DFT results

Q: What does r2SCAN give for a (110)-oriented surface of AlIr₂Mg (space group Fm-3m, #225)?
A: The surface energy is 2.29 J/m².

Q: What does PBEsol give for Ti₆Hg₃N₄ (space group R-3m, #166)?
A: The bulk modulus is 168 GPa.

Q: What does r2SCAN give for Ta₃O₂ (space group P4/mmm, #123)?
A: The net moment is 0.00 μB per atom.

Q: What does r2SCAN give for a (001)-oriented surface of Zr₄Ca₂C₃O₃ (space group P2₁/m, #11) (slab: large)?
A: The adsorption energy of H by r2SCAN is -0.29 eV.

Task: estimate the r2SCAN result for W2Au2C (space group R-3m).
Answer: volume 14.3 Å³ per atom

Q: What does r2SCAN give for Ir₆Ba₃RbO₁₉ (space group P-3m1, #164)?
A: The energy of formation is -1.31 eV per atom.

Task: estimate the HSE06 result for Li6TeS2 (space group P3112).
Answer: calculated band gap 3.46 eV

Q: What does r2SCAN give for InLi₈O₆ (space group R-3, #148)?
A: The shear modulus is 35 GPa and the Young's modulus is 92 GPa.